Simulation summary

HSE06+BSE gives Sc$_{2}$MgO$_{4}$ [Cmce, no. 64] a binding energy of the lowest direct exciton of 0.563 eV and a refractive index at 589 nm with excitons of 2.092.
G0W0+BSE predicts that hafnium orthosilicate (HfSiO$_{4}$) [F$\bar{4}$3m, no. 216] has a binding energy of the lowest direct exciton of 1.312 eV and a refractive index at 589 nm with excitons of 1.493.
G0W0+BSE predicts that Na2H4AlO4Cl [P4/nmm] has a binding energy of the lowest direct exciton of 1.217 eV and a refractive index at 589 nm with excitons of 1.564.
HSE06+BSE predicts that CH$_{4}$N$_{2}$Te [Pnma, no. 62] has a binding energy of the lowest direct exciton of 1.177 eV and an energy of the lowest bright exciton of 2.582 eV.